Simulation summary

Calculations on KCuZnS2 (Cmme) with DFT-r2SCAN yield a nearest-neighbour Cu–S distance of 2.14 angstrom, a nearest-neighbour Zn–S distance of 2.38 angstrom and a nearest-neighbour K–S distance of 3.30 angstrom.
With DFT-r2SCAN, we obtain for Ca2Au6Al3 (R-3c) a nearest-neighbour Au–Al distance of 2.57 angstrom and a nearest-neighbour Ca–Au distance of 3.18 angstrom.
Calculations on Cl6IrNaSr (P-31c) with r²SCAN+rVV10 yield a nearest-neighbour Ir–Cl distance of 2.37 angstrom, a nearest-neighbour Na–Cl distance of 2.82 angstrom and a nearest-neighbour Sr–Cl distance of 2.87 angstrom.
With r²SCAN+U, we obtain for Fe2GdMgO6 (P1) a nearest-neighbour Fe–O distance of 1.86 angstrom, a nearest-neighbour Mg–O distance of 2.09 angstrom and a nearest-neighbour Gd–O distance of 2.26 angstrom.
With DFT-r2SCAN, we obtain for AlPt5Si (P4/mmm) a nearest-neighbour Pt–Si distance of 2.45 angstrom and a nearest-neighbour Pt–Al distance of 2.76 angstrom.
Calculations on MnPd2V (P4/mmm) with DFT-r2SCAN yield a nearest-neighbour Mn–Pd distance of 2.72 angstrom and a nearest-neighbour V–Pd distance of 2.72 angstrom.
With DFT-r2SCAN, we obtain for Fe2Pd9Ta (P4/mmm) a nearest-neighbour Fe–Pd distance of 2.69 angstrom, a nearest-neighbour spacing d(Pd–Pd) of 2.74 angstrom and a nearest-neighbour Ta–Pd distance of 2.74 angstrom.
With DFT-r2SCAN, we obtain for Rh3Zn5 (Cmmm) a nearest-neighbour Rh–Zn distance of 2.52 angstrom and a nearest-neighbour spacing d(Zn–Zn) of 2.58 angstrom.
Calculations on CaI6MnTl2 (R3) with r²SCAN+U+rVV10 yield a nearest-neighbour Mn–I distance of 2.90 angstrom, a nearest-neighbour Ca–I distance of 3.08 angstrom and a nearest-neighbour Tl–I distance of 3.46 angstrom.
Calculations on Y4MgGa12 (Im-3m) with DFT-r2SCAN yield a nearest-neighbour spacing d(Ga–Ga) of 2.70 angstrom, a nearest-neighbour Mg–Ga distance of 2.75 angstrom and a nearest-neighbour Y–Ga distance of 3.08 angstrom.
With r²SCAN+U+rVV10, we obtain for NiO8Tc2 (P-3m1) a nearest-neighbour Tc–O distance of 1.69 angstrom and a nearest-neighbour Ni–O distance of 2.00 angstrom.
With DFT-r2SCAN, we obtain for Ge3Ir4MgSr2 (P-4m2) a nearest-neighbour Ir–Ge distance of 2.49 angstrom, a nearest-neighbour Mg–Ir distance of 2.58 angstrom and a nearest-neighbour Sr–Ir distance of 3.23 angstrom.
With r²SCAN+rVV10, we obtain for Cu2Rb2Se4Zr (C2/m) a nearest-neighbour Cu–Se distance of 2.43 angstrom, a nearest-neighbour Zr–Se distance of 2.72 angstrom and a nearest-neighbour Rb–Se distance of 3.35 angstrom.
Calculations on CrSe4Tl2U (P2/m) with r²SCAN+rVV10 yield a nearest-neighbour Cr–Se distance of 2.64 angstrom, a nearest-neighbour U–Se distance of 2.83 angstrom and a nearest-neighbour Tl–Se distance of 3.23 angstrom.
Calculations on CoPt2Rb2Se4 (C2/m) with r²SCAN+rVV10 yield a nearest-neighbour Co–Se distance of 2.36 angstrom, a nearest-neighbour Pt–Se distance of 2.47 angstrom and a nearest-neighbour Rb–Se distance of 3.51 angstrom.
With r²SCAN+U, we obtain for CoO6RaTe (C2) a nearest-neighbour Co–O distance of 1.85 angstrom, a nearest-neighbour Te–O distance of 1.93 angstrom and a nearest-neighbour Ra–O distance of 2.75 angstrom.
With DFT-r2SCAN, we obtain for Pt5TiZn4 (P4/mmm) a nearest-neighbour Pt–Zn distance of 2.64 angstrom and a nearest-neighbour Ti–Pt distance of 2.74 angstrom.
Calculations on BaCaPt (P4/nmm) with DFT-r2SCAN yield a nearest-neighbour Ca–Pt distance of 3.00 angstrom and a nearest-neighbour Ba–Pt distance of 3.35 angstrom.
With DFT-r2SCAN, we obtain for As4La2Zn (P-4m2) a nearest-neighbour Zn–As distance of 2.51 angstrom, a nearest-neighbour spacing d(As–As) of 2.84 angstrom and a nearest-neighbour La–As distance of 3.07 angstrom.
Calculations on Nb2FeP (P21/m) with DFT-r2SCAN yield a nearest-neighbour Fe–P distance of 2.30 angstrom, a nearest-neighbour Nb–Fe distance of 2.54 angstrom and a nearest-neighbour Nb–P distance of 2.59 angstrom.
With DFT-r2SCAN, we obtain for Au2InY2 (P4/mbm) a nearest-neighbour spacing d(Au–Au) of 2.87 angstrom, a nearest-neighbour Y–Au distance of 2.93 angstrom and a nearest-neighbour Au–In distance of 3.11 angstrom.
With r²SCAN+rVV10, we obtain for At5Ba5Bi (C2/m) a nearest-neighbour Ba–Bi distance of 3.37 angstrom and a nearest-neighbour Ba–At distance of 3.52 angstrom.
With DFT-r2SCAN, we obtain for Ge4La3Ni2Pd2 (Immm) a nearest-neighbour Ni–Ge distance of 2.37 angstrom, a nearest-neighbour Pd–Ge distance of 2.50 angstrom, a nearest-neighbour La–Ni distance of 3.19 angstrom and a nearest-neighbour La–Ge distance of 3.25 angstrom.
With DFT-r2SCAN, we obtain for ZrPt6Cu (P4/mmm) a nearest-neighbour Pt–Cu distance of 2.74 angstrom, a nearest-neighbour spacing d(Pt–Pt) of 2.74 angstrom and a nearest-neighbour Zr–Pt distance of 2.80 angstrom.